First-principles data

At the r2SCAN+D3(BJ) level, I8BrCl3 [P1] (-2.25% biaxial strain in the (100) plane) shows a lowest zone-centre optic mode frequency (negative when imaginary) of 14.62 cm^-1.